Computed values

Task: estimate the ωB97M-V/SMD//B3LYP-D4 with no outer waters result for aqueous [Ni(C2H3N)(H2O)5]²⁺ (octahedral, triplet, ligand bound by 1 N; ligand, in any protonation state: acetonitrile).
Answer: Wiberg bond order of the Ni–N bond to the ligand 0.22, minimum Ni–water Wiberg bond order 0.16 and Ni–H₂O Wiberg bond order (highest value) 0.17